## TiSi (titanium monosilicide) (Pnma), Ar_i diffusion
r2SCAN+rVV10 on rescaled r2SCAN geometries results
remark: not checked against measurements; the small cell strains the interstitial, raising its energy; the small cell strains the saddle, raising its energy; one hop wasn't confirmed by a DFT saddle, so a barrier may be higher
E_m along [010] (no ZPE): 1.37 eV
migration energy E_m along [010] including r2SCAN ZPE: 1.36 eV

## RhSi (rhodium monosilicide) (Pnma), Br_i diffusion, host Si pushed off its site and replaced by Br in the relaxed initial state
PBEsol on rescaled r2SCAN geometries results
remark: not checked against measurements; the lowest interstitial has a host atom off its site, which may take a high barrier to reach; the small cell strains the interstitial, raising its energy; the small cell strains the saddle, raising its energy; a lower path may have been missed
E_m along [010] (no ZPE): 1.84 eV
migration energy E_m along [010] including r2SCAN ZPE: 1.83 eV